HSEsol predicts that Nb1 O6 Ta2 [#136] has a density of states within about 0.4 eV of the Fermi level of 0.220 states/eV per atom.

HSE06 hybrid DFT gives a neutral Cu-on-Pd antisite (Cu_Pd) (next to 2 Cu, 8 Pd and 2 Zn) in Cu1 Pd6 Zn2 [#69] (27-atom supercell) a density of states within about 0.4 eV of the Fermi level of 0.269 states/eV per atom.

HSE06 hybrid DFT gives B1 Pt6 Sb1 Sr2 [#166] a density of states within about 0.4 eV of the Fermi level of 0.258 states/eV per atom.

r2SCAN meta-GGA predicts that Ge3 Sn1 [#63] has a density of states within about 0.4 eV of the Fermi level of 0.041 states/eV per atom.

HSE06 hybrid DFT gives P at the S position (P_S) (site 2 of 2) in As1 Ga1 S2 Y4 [#10] (site fraction 1/8) a density of states within about 0.4 eV of the Fermi level of 0.252 states/eV per atom.

SOGGA predicts that a neutral Ge monovacancy (V_Ge) in Co3 Ge2 Sn1 [#191] (36-atom supercell) has a density of states within about 0.4 eV of the Fermi level of 0.832 states/eV per atom.

r2SCAN meta-GGA predicts that Pb at the Ti position (Pb_Ti) in Ti2AlC MAX phase (site fraction 1/16) has a density of states within about 0.4 eV of the Fermi level of 0.380 states/eV per atom.

DFT (PBEsol) gives Cd at the Ga position (Cd_Ga) in Ga1 Mg1 [#2] (site fraction 1/16) a density of states within about 0.4 eV of the Fermi level of 0.331 states/eV per atom.